Task: estimate the rev-vdW-DF2 result for Rh(CH3C(O)CHC(CH2)O) adsorbed on Si-terminated MnP-type RhSi(011) (axes b < a < c).
Answer: shortest Rh-Si distance (adsorbate Rh, surface Si) 2.26 Å, shortest bond from adsorbate Rh to surface Rh 2.69 Å, shortest C-Si distance (adsorbate C, surface Si) 1.99 Å, shortest O-Si distance (adsorbate O, surface Si) 1.71 Å, length of the longest C-C bond within the adsorbed species 1.49 Å and r(Rh–O) within the adsorbate 2.11 Å